DFT results

WAs2 [C2/m] by GGA-PBEsol -> density of states within about 0.4 eV of the Fermi level 0.400 states/eV per atom
fcc Rh by GGA-PBEsol -> density of states within about 0.4 eV of the Fermi level 1.358 states/eV per atom
AlFeMnMo [P4mm], substitutional Cu on the Mn site (CuMn), on 1 of 8 sublattice sites by v2-sregTM -> density of states within about 0.4 eV of the Fermi level 0.578 states/eV per atom
GaZn₂AuSr [I4mm], neutral interstitial Ga (Gaᵢ), 25 atoms per supercell by GGA-PBEsol -> density of states within about 0.4 eV of the Fermi level 0.383 states/eV per atom
WMo5N6 [R32], neutral W vacancy, 48-atom cell by HSE -> density of states within about 0.4 eV of the Fermi level 0.402 states/eV per atom
Zr₄C₂SbS [P6̄m2], substitutional Hf on the Zr site (HfZr) (site 1 of 2), on 1 of 16 sublattice sites by AM05 -> density of states within about 0.4 eV of the Fermi level 0.386 states/eV per atom
La6YSe8 [I4/mmm], neutral La vacancy, 30-atom cell by vdW-DF -> density of states within about 0.4 eV of the Fermi level 0.486 states/eV per atom
Pt₆Rh₂Ru [C2/m], neutral Pt-site vacancy (VPt) (next to 6 Pt, 5 Rh and 1 Ru), 36 atoms per supercell by r²SCAN -> density of states within about 0.4 eV of the Fermi level 1.368 states/eV per atom